Calculated properties

[r²SCAN] Mg6S5Se (C2/m): formation enthalpy = -1.65 eV/atom
[BLYP] Sb2O2S (Pnnm) (remark: doubtful: it includes the strain energy of another functional's geometry): formation enthalpy = -0.77 eV/atom
[vdW-DF-cx] LaPtAsO6 (P312): formation enthalpy = -1.80 eV/atom
[SevenNet-l3i5 (machine-learned potential)] hexagonal CsTbS2 (P63/mmc): formation enthalpy = -1.84 eV/atom
[GGA-PBEsol] orthorhombic Al5Sn (Cmmm): formation enthalpy = 0.08 eV/atom
[PET-OMat-S (machine-learned potential)] tetragonal W2IrPt (I4/mmm): formation enthalpy = -0.24 eV/atom
[r²SCAN] tetragonal Sr2ZnWO6 (I4/m): formation enthalpy = -2.71 eV/atom
[optB88-vdW] InSbS2Se (P21/m): formation enthalpy = -0.41 eV/atom
[LDA] Ca2SeH2 (P-3m1): formation enthalpy = -1.23 eV/atom
[r²SCAN+rVV10] AlIn3O6 (R3): formation enthalpy = -2.22 eV/atom
[LDA] orthorhombic ZrTaZn (Imma): formation enthalpy = -0.07 eV/atom
[HSE] Sc4HfZrIn2 (I4/mmm): formation enthalpy = -0.28 eV/atom
[LDA] orthorhombic Ta2WMoN4 (Pmm2) (remark: doubtful: it includes the strain energy of another functional's geometry): formation enthalpy = -1.34 eV/atom
[PBEsol+D3(BJ)] rhombohedral NaKO (R3m) (remark: doubtful: it includes the strain energy of another functional's geometry): formation enthalpy = -1.21 eV/atom
[HSE] monoclinic Ge4Sn (C2/m) (remark: doubtful: it includes the strain energy of another functional's geometry): formation enthalpy = 0.04 eV/atom
[GGA-PBEsol] tetragonal PdCuAl2 (P4/mmm): formation enthalpy = -0.57 eV/atom